When the monoanion [PO₂(OH)₂]⁻ in water solution (tetrahedrally coordinated, S = 0 state) is calculated with ωB97M-V/SMD//B3LYP-D4 with no outer waters, the P IAO atomic charge is 2.22 e, the mean q_IAO per OH ligand is -0.46 e, the IAO charge q(O_oxo), mean per ligand is -1.15 e and the IAO charge on the most positive H is 0.425 e. When aqueous [PO4]³⁻ (tetrahedral, singlet) is calculated with ωB97M-V/SMD//B3LYP-D4 with no outer waters, the P IAO atomic charge is 2.13 e and the IAO charge q(O_oxo), mean per ligand is -1.28 e.